Simulation summary

When thermal ALD of iridium on the Ir(111) surface by sequential pulsing of (methylcyclopentadienyl)(1,5-cyclooctadiene)iridium(I) and NH3 (doses: 10 Pa for 2 s then 100 Pa for 10 s, with 5 s purges, cod: 1,5-cyclooctadiene) is calculated with a mean-field microkinetic model on optB88-vdW//rev-vdW-DF2 (worse than guessing on published processes) (remark: this model missed its lab check; the model has no sink for the precursor's carbon, so any that stays limits growth; no growth of Ir, with solid C favoured; that may be false, as this functional puts deposition too far uphill), the net areal density of Ir atoms added per cycle at 100 °C is 0.00 atoms/nm², the net areal density of Ir atoms added per cycle at 200 °C is 0.00 atoms/nm², the net areal density of Ir atoms added per cycle at 300 °C is 0.00 atoms/nm² and the net areal density of Ir atoms added per cycle at 400 °C is 0.00 atoms/nm². We ran a mean-field microkinetic model on optB88-vdW//rev-vdW-DF2 (worse than guessing on published processes) on thermally driven atomic layer deposition of IrSi on the Si termination of IrSi(011) (unit cell with b < a < c) by alternating exposure to [Ir(acac)(CO)2] and then SiH3N(CH3)2 (doses: 10 Pa for 2 s then 100 Pa for 10 s, with 5 s purges, acac: acetylacetonate) (remark: this model missed its lab check; growth from the precursor alone may be false; the precursor already loosens a ligand as it lands; the model has no sink for the precursor's carbon, so any that stays limits growth; saturation is unsure, as dense layers rebuild the surface; no growth of IrSi, with solid SiO2 favoured; that may be false, as this functional puts deposition too far uphill; not yet steady) and found that its net areal density of Ir atoms added per cycle at 100 °C is 0.00 atoms/nm² and its net areal density of Si atoms added per cycle at 100 °C is 0.00 atoms/nm².